{"compound": "Ca3Pt2In3(10-10) surface", "space_group": "P-62m, #189", "system": "12.7 Å thin film", "method": "HSEsol", "remark": "doubtful", "density of states within about 0.2 eV of the Fermi level [states/eV per atom]": 0.438}
{"compound": "Ta2Co2Al", "space_group": "P4/mbm", "system": "(100) surface, 13.6 Å film", "method": "LDA", "density of states within about 0.2 eV of the Fermi level [states/eV per atom]": 0.783}
{"compound": "Hf5In3", "space_group": "P4/mmm", "system": "(110) surface, 6.5 Å film", "method": "PBEsol", "density of states within about 0.2 eV of the Fermi level [states/eV per atom]": 1.226}
{"compound": "Sc5Ag4Al(110) surface", "space_group": "P4/mmm, #123", "system": "9.6 Å thin film", "method": "r2SCAN+D3(BJ)", "density of states within about 0.2 eV of the Fermi level [states/eV per atom]": 0.883}
{"compound": "RhPt5", "system": "slab model of the (100) surface, thickness of about 10 Å, with substitution of the outermost Pt by Pd", "method": "HSE06", "density of states within about 0.2 eV of the Fermi level [states/eV per atom]": 1.110}
{"compound": "Mn2Rh3Ge(010) surface", "space_group": "Cmmm, #65", "system": "6.4 Å thin film", "method": "r2SCAN", "density of states within about 0.2 eV of the Fermi level [states/eV per atom]": 0.541, "spin polarisation near the Fermi level [%]": 14.81, "largest spin moment on one atom [μB]": 4.258}
{"compound": "MoMn2Ga", "space_group": "Fm-3m", "system": "(110) surface, 4.1 Å film", "method": "r2SCAN+SOC", "remark": "doubtful", "density of states within about 0.2 eV of the Fermi level [states/eV per atom]": 0.906, "largest spin moment on one atom [μB]": 3.769, "largest orbital moment on one atom, in size [μB]": 0.006}
{"compound": "CaPtSi(001) surface", "space_group": "P2_13, #198", "system": "12.6 Å thin film", "method": "PBEsol", "density of states within about 0.2 eV of the Fermi level [states/eV per atom]": 0.481}
{"compound": "Ba3Ag2Sn2", "space_group": "C2/m", "system": "(001) surface, 7.8 Å film", "method": "r2SCAN", "density of states within about 0.2 eV of the Fermi level [states/eV per atom]": 0.738}
{"compound": "Ta2CSb2", "space_group": "R-3m", "method": "HSE06+D3(BJ)", "density of states within about 0.2 eV of the Fermi level [states/eV per atom]": 0.357}
{"compound": "ordered AlP0.5As0.5(11-20) surface", "space_group": "P-6m2, #187", "system": "7.3 Å thin film", "method": "PBEsol", "density of states within about 0.2 eV of the Fermi level [states/eV per atom]": 0.247}
{"compound": "Hf3P(100) surface", "space_group": "I-4, #82", "system": "10.6 Å thin film", "method": "optB88-vdW", "density of states within about 0.2 eV of the Fermi level [states/eV per atom]": 0.847}
{"compound": "Pt4In", "system": "(100) film, about 9 Å thick ({310} on the underlying cubic axes), with Ir for the outermost Pt", "method": "TM", "density of states within about 0.2 eV of the Fermi level [states/eV per atom]": 1.249}
{"compound": "Nb2TiSe6", "space_group": "C2/m, #12", "system": "atomically thin sheet, 1L", "method": "HSE06+D3(BJ)", "density of states within about 0.2 eV of the Fermi level [states/eV per atom]": 0.476}
{"compound": "AuSnBi", "space_group": "P3m1", "system": "(11-20) surface, 4.2 Å film", "method": "r2SCAN", "density of states within about 0.2 eV of the Fermi level [states/eV per atom]": 0.624}
{"compound": "MnPtCuAl(110) surface", "space_group": "F-43m, #216", "system": "10.6 Å thin film", "method": "HSE06", "density of states within about 0.2 eV of the Fermi level [states/eV per atom]": 0.326, "spin polarisation near the Fermi level [%]": -11.75, "largest spin moment on one atom [μB]": 4.422}
{"compound": "ZrMnPt2", "space_group": "I-4m2, #119", "method": "HSE06", "density of states within about 0.2 eV of the Fermi level [states/eV per atom]": 0.265, "spin polarisation near the Fermi level [%]": -5.41, "largest spin moment on one atom [μB]": 4.197}
{"compound": "Ag4Cu(110) surface", "space_group": "P4/mmm, #123", "system": "4.0 Å thin film", "method": "PBEsol", "remark": "doubtful", "density of states within about 0.2 eV of the Fermi level [states/eV per atom]": 0.440}
{"compound": "Nb5Ni", "system": "slab model of the (010) surface, ~13 Å thick ({110} of the parent cubic lattice), outermost Nb replaced by V", "method": "PBEsol", "density of states within about 0.2 eV of the Fermi level [states/eV per atom]": 1.440}
{"compound": "Sn2Se3", "space_group": "P-3m1, #164", "method": "HSE12s", "density of states within about 0.2 eV of the Fermi level [states/eV per atom]": 0.316}
{"compound": "ThAu2In", "system": "(110) film, about 12 Å thick", "method": "PBEsol", "density of states within about 0.2 eV of the Fermi level [states/eV per atom]": 0.584}
{"compound": "AuAg8", "space_group": "I4/mmm", "system": "(110) surface, 12.2 Å film", "method": "v2-sregTM", "density of states within about 0.2 eV of the Fermi level [states/eV per atom]": 0.306}
{"compound": "TaW4(100) surface", "space_group": "I4/m, #87", "system": "7.1 Å thin film", "method": "r2SCAN+SOC", "density of states within about 0.2 eV of the Fermi level [states/eV per atom]": 0.762}
{"compound": "TiCo2Al2", "space_group": "R3m, #160", "method": "HSE06", "density of states within about 0.2 eV of the Fermi level [states/eV per atom]": 0.313, "spin polarisation near the Fermi level [%]": -24.84, "largest spin moment on one atom [μB]": 1.810}
{"compound": "SrAg5In", "system": "(100) film, about 7 Å thick, with Li for the outermost Ag", "method": "r2SCAN", "density of states within about 0.2 eV of the Fermi level [states/eV per atom]": 0.432}
{"compound": "CaPtPdIn(110) surface", "space_group": "F-43m, #216", "system": "9.4 Å thin film", "method": "r2SCAN", "density of states within about 0.2 eV of the Fermi level [states/eV per atom]": 0.314}
{"compound": "Ir8Pt(100) surface", "space_group": "I4/mmm, #139", "system": "8.1 Å thin film", "method": "r2SCAN", "density of states within about 0.2 eV of the Fermi level [states/eV per atom]": 1.161}
{"compound": "Sr6GeN2", "space_group": "C2/m, #12", "method": "optB88-vdW", "density of states within about 0.2 eV of the Fermi level [states/eV per atom]": 0.554}
{"compound": "MoRu2", "space_group": "P63/mmc", "system": "(0001) surface, 13.0 Å film", "method": "WC", "density of states within about 0.2 eV of the Fermi level [states/eV per atom]": 0.992}
{"compound": "Au2Ag3", "space_group": "Fdd2, #43", "method": "LDA", "density of states within about 0.2 eV of the Fermi level [states/eV per atom]": 0.280}
{"compound": "Ni5GaSe2", "space_group": "I4/mmm, #139", "system": "atomically thin sheet, 1L", "method": "r2SCAN", "density of states within about 0.2 eV of the Fermi level [states/eV per atom]": 0.468}
{"compound": "ZrIn2Al(100) surface", "space_group": "I4/mmm, #139", "system": "4.1 Å thin film", "method": "SCAN+rVV10", "remark": "doubtful", "density of states within about 0.2 eV of the Fermi level [states/eV per atom]": 0.687}